PBEsol+U gives a sheet of PtS2 a calculated largest spacing between adjacent energy levels near the Fermi level of 1.777 eV and a calculated HOMO-LUMO energy gap ΔEHL of 1.777 eV.

LC-ωPBE gives the Br_Cl defect in monoclinic Cl1 Cs1 F2 [C2/m, no. 12] (sublattice concentration 1/8) a calculated largest spacing between adjacent energy levels near the Fermi level of 11.34 eV and a calculated HOMO-LUMO energy gap ΔEHL of 11.34 eV.

HSE03 gives the Vac_S× defect (site 1 of 3) in a sheet of Bi5 S3 Sb1 Te6 (periodic cell with 30 atoms) (remark: doubtful: the cells may differ in a second way, such as a distortion that only some of them made, so their differences needn't come from the stated change) a calculated largest spacing between adjacent energy levels near the Fermi level of 0.987 eV and a calculated HOMO-LUMO energy gap ΔEHL of 0.987 eV.

DFT-HSE06 gives the Y_Sr defect in orthorhombic O6 Sc2 Sr1 Ti1 [Pmn2_1, no. 31] (sublattice concentration 1/4) a calculated largest spacing between adjacent energy levels near the Fermi level of 2.713 eV, a calculated HOMO-LUMO energy gap ΔEHL of 2.143 eV, a total magnetic moment per cell of 1 μB and a highest spin moment of any atom of 0.737 μB.

DFT-r2SCAN gives α-cristobalite silica a calculated largest spacing between adjacent energy levels near the Fermi level of 6.334 eV and a calculated HOMO-LUMO energy gap ΔEHL of 6.334 eV. Experimentally, SiO2 (phase not stated) has a band gap of 9.0 eV (300 K).

DSH gives the As_O defect in 2H-YCuO2 (sublattice concentration 1/16) (remark: doubtful: the run may have ended in a false, metastable or unconverged electronic or spin state) a calculated largest spacing between adjacent energy levels near the Fermi level of 0.393 eV, a calculated HOMO-LUMO energy gap ΔEHL of 0.000 eV and a highest spin moment of any atom of 0.587 μB. In experiments on undoped YCuO2 (phase not stated), the optical gap is 3.5 eV.

vdW-DF gives the Vac_Li× defect in tetragonal Ba1 Bi1 Li1 [P4/nmm, no. 129] (periodic cell with 24 atoms) a calculated largest spacing between adjacent energy levels near the Fermi level of 0.581 eV and a calculated HOMO-LUMO energy gap ΔEHL of 0.000 eV.

DFT-HSE06 gives the Mg_Hf defect in cubic hafnium(IV) nitride (sublattice concentration 1/24) a calculated largest spacing between adjacent energy levels near the Fermi level of 2.013 eV and a calculated HOMO-LUMO energy gap ΔEHL of 0.000 eV. Measurements on undoped Hf3N4 (cubic (c-Hf3N4), I-43d) find a band gap of 1.8 eV.

PBE0 predicts that the Vac_Cl× defect (1-fold site) in triclinic Cl2 Li1 [P-1, no. 2] (periodic cell with 24 atoms) (remark: doubtful) has a calculated largest spacing between adjacent energy levels near the Fermi level of 3.391 eV.

evGW@r2SCAN predicts that layered lithium niobite (remark: doubtful) has a calculated largest spacing between adjacent energy levels near the Fermi level of 2.728 eV.

PBE0 gives the N_O defect (2-fold site) in orthorhombic cadmium sulfate [Cmcm, no. 63] (sublattice concentration 1/24) a calculated largest spacing between adjacent energy levels near the Fermi level of 3.695 eV, a calculated HOMO-LUMO energy gap ΔEHL of 3.695 eV, a total magnetic moment per cell of 1 μB and a highest spin moment of any atom of 0.579 μB.

DFT-PBEsol predicts that the Ta_W defect in trigonal In1 O8 Rb1 W2 [P-3m1, no. 164] (sublattice concentration 1/6) has a calculated largest spacing between adjacent energy levels near the Fermi level of 4.506 eV and a calculated HOMO-LUMO energy gap ΔEHL of 0.000 eV.

DFT-HSE06 gives monoclinic ordered ZnS0.5Se0.5 [Cm, no. 8] a calculated largest spacing between adjacent energy levels near the Fermi level of 2.546 eV and a calculated HOMO-LUMO energy gap ΔEHL of 2.546 eV.

DFT-HSE06 predicts that the Cl_Te defect in rhombohedral ordered BaSe0.5Te0.5 [R-3m, no. 166] (sublattice concentration 1/7) has a calculated largest spacing between adjacent energy levels near the Fermi level of 2.461 eV and a calculated HOMO-LUMO energy gap ΔEHL of 0.000 eV.

DFT-r2SCAN gives rhombohedral Ce1 N2 Sr1 [R-3m, no. 166] a calculated largest spacing between adjacent energy levels near the Fermi level of 1.415 eV and a calculated HOMO-LUMO energy gap ΔEHL of 1.415 eV.

RS-DDH gives the Vac_S× defect in tetragonal Ba3 Cl1 In1 S4 [I4/mcm, no. 140] (periodic cell with 36 atoms) a calculated largest spacing between adjacent energy levels near the Fermi level of 3.378 eV and a calculated HOMO-LUMO energy gap ΔEHL of 3.378 eV.

DFT-PBEsol predicts that the Vac_Mg× defect (site 1 of 2) in monoclinic ordered Mg0.5Hg0.25Zn0.25Te [Pm, no. 6] (periodic cell with 32 atoms) has a calculated largest spacing between adjacent energy levels near the Fermi level of 0.627 eV and a calculated HOMO-LUMO energy gap ΔEHL of 0.000 eV.

DFT-HSE06 gives In substituting for Tl (site 1 of 2) in Tl6SI4 [P4/mnc] (1 in 24) a calculated largest spacing between adjacent energy levels near the Fermi level of 2.142 eV and a calculated HOMO-LUMO energy gap ΔEHL of 2.142 eV. As measured, undoped Tl6SI4 (P4/mnc) has a band gap of 2.04 eV.

DFT-HSE06 predicts that the In_Hg defect in tetragonal Be1 Hg1 S2 [P-4m2, no. 115] (sublattice concentration 1/8) has a calculated largest spacing between adjacent energy levels near the Fermi level of 1.951 eV and a calculated HOMO-LUMO energy gap ΔEHL of 0.000 eV.

TPSS predicts that 3R-copper indium oxide has a calculated largest spacing between adjacent energy levels near the Fermi level of 0.403 eV and a calculated HOMO-LUMO energy gap ΔEHL of 0.403 eV.

EV93 gives the Vac_Mg× defect (site 1 of 2) in rhombohedral Cd4 Mg2 Se7 Zn1 [R3m, no. 160] (periodic cell with 42 atoms) (remark: doubtful: the moment doesn't fit the electron count, so bands are partly filled on this k-mesh) a calculated largest spacing between adjacent energy levels near the Fermi level of 1.390 eV and a calculated HOMO-LUMO energy gap ΔEHL of 0.000 eV.

r2SCAN+rVV10 gives monoclinic Cl4 Ge1 Mn1 [C2/m, no. 12] a calculated largest spacing between adjacent energy levels near the Fermi level of 3.116 eV and a calculated HOMO-LUMO energy gap ΔEHL of 3.116 eV.

DFT-HSE06 predicts that the Ge_C defect (4-fold site) in calcium carbide-III [C2/m, no. 12] (sublattice concentration 1/48) has a calculated largest spacing between adjacent energy levels near the Fermi level of 2.121 eV and a calculated HOMO-LUMO energy gap ΔEHL of 2.121 eV.

DFT-HSE06 predicts that the As_Te defect (site 2 of 2) in orthorhombic ordered ZnSe0.5Te0.5 [Pmm2, no. 25] (with 8.33% arsenic) has a calculated largest spacing between adjacent energy levels near the Fermi level of 1.471 eV and a calculated HOMO-LUMO energy gap ΔEHL of 0.000 eV. As measured, undoped ZnSe0.5Te0.5 (alloy, F-43m) has a band gap of 2.3 eV.